Calculated properties

- tetragonal SnO2 (100)/monoclinic Ta2O5 (110) heterojunction, fit 2: r²SCAN+rVV10 with HSE06 band edges valence band lineup (SnO2 measured from Ta2O5) -1.08 eV, conduction band lineup (SnO2 measured from Ta2O5) -2.92 eV
- Sc3B4O (R-3m, rhombohedral): r2SCAN shear modulus G 183 GPa, elastic modulus 418 GPa
- rhombohedral CdCl2 (0001)/cubic CdTe (100) stack, fit 2: r²SCAN+rVV10 work per unit area to separate the interface into two free surfaces 0.185 J/m^2, minimum atom–atom distance between film and substrate 3.25 Å, interface dipole -0.232 eV
- antiperovskite Ti3AlN (100)/tetragonal BaTiO3 (100) stack: r²SCAN+rVV10 (remark: this method failed a lab check: work of separation) work per unit area to separate the interface into two free surfaces 3.75 J/m^2
- interface of ZnTe with MgSe1−xTex (x = 0.25) on a (001) Zn0.5625Cd0.4375Te substrate: HSE06 with spin–orbit coupling conduction band lineup (MgSe0.75Te0.25 measured from ZnTe) -0.0672 eV, valence band lineup (ZnTe measured from MgSe0.75Te0.25) 1.09 eV, calculated band gap of ZnTe 1.75 eV, calculated band gap of MgSe0.75Te0.25 2.76 eV
- monolayer PtSe2 on Ca2N: r²SCAN+rVV10 with HSE06 band edges (remark: the sheet didn't stay whole; this method failed a lab check: a barrier's change between two contacts, against spectra) Schottky barrier height for electrons 0.830 eV, Schottky barrier height for holes 0.911 eV
- L12 NbRh3 (100)/cubic Ge (100) stack: r²SCAN+rVV10 with HSE06 band edges (remark: this method failed a lab check: a barrier's change between two metals on one substrate) Schottky barrier height for electrons 0.546 eV, Schottky barrier height for holes 0.125 eV
- interface of In0.4375Ga0.5625As0.9375Sb0.0625 with In0.125Ga0.875As0.625Sb0.375 on a (001) InP substrate: HSE06 with spin–orbit coupling conduction band lineup (In0.125Ga0.875As0.625Sb0.375 measured from In0.4375Ga0.5625As0.9375Sb0.0625) 0.301 eV, valence band lineup (In0.4375Ga0.5625As0.9375Sb0.0625 measured from In0.125Ga0.875As0.625Sb0.375) -0.244 eV, calculated band gap of In0.4375Ga0.5625As0.9375Sb0.0625 0.539 eV, calculated band gap of In0.125Ga0.875As0.625Sb0.375 0.596 eV
- fcc Ag (111)/cubic GaP (110) stack, fit 3: r²SCAN+rVV10 (remark: this method failed a lab check: work of separation) work per unit area to separate the interface into two free surfaces 1.23 J/m^2
- δ-molybdenum mononitride (P63mc, hexagonal): r2SCAN ΔE_f -0.51 eV atom⁻¹ [lab value: MoN (phase not stated): formation enthalpy = -17 kcal/mol, or -0.369 eV/atom]
- Al0.1875Ga0.8125N/Al0.6875Ga0.3125N on Al0.1875Ga0.8125N(0001): HSE06 with spin–orbit coupling conduction band lineup (Al0.6875Ga0.3125N measured from Al0.1875Ga0.8125N) 0.615 eV, calculated band gap of Al0.1875Ga0.8125N 3.60 eV, calculated band gap of Al0.6875Ga0.3125N 4.54 eV
- cubic BaF2 (110)/cubic GaN (110) heterojunction: r²SCAN+rVV10 with HSE06 band edges valence band lineup (BaF2 measured from GaN) -4.86 eV, conduction band lineup (BaF2 measured from GaN) 0.974 eV